Computed values

1. orthorhombic ZrNiSi2 [Pmn2_1], (001) plane strained biaxially by -0.5%: MACE-MPA-0 (machine-learned potential) volume 14.2 Å³/atom